| Compound | Space group | Theory | dNN(I–O) [Å] | dNN(Au–O) [Å] | dNN(Rb–O) [Å] |
|---|---|---|---|---|---|
| monoclinic RbAu(IO3)4 | C2 | DFT-r2SCAN | 1.79 | 1.98 | 2.87 |